Calculations on orthorhombic CuCo₂Ge₂ (space group Pmma) (+1.6% equibiaxial strain in (100)) with PBE yield a magnetization M of 0.12 Bohr magnetons per atom.